[r2SCAN] regular O atom (as a self-trapping site) near the interface of amorphous HfO2 on amorphous In3GaZn2O8, layer: amorphous In3GaZn2O8, distance from interface 1: 1.3 Å, bonded atoms: 1 Hf + 2 In (remark: one site in one model; shallow levels aren't counted): thermodynamically stable charge state for all Fermi levels in the gap of amorphous In3GaZn2O8 = 0.00 e
[HSE06] Ga-on-Al substitutional defect near the amorphous Al2O3/amorphous In3GaZn2O8 heterointerface, at a depth of 1.2 Å in amorphous Al2O3 from interface 2, 4-fold coordinated by O (remark: one site in one model; shallow levels aren't counted): thermodynamically stable charge state for all Fermi levels in the gap of amorphous In3GaZn2O8 = 0.00 e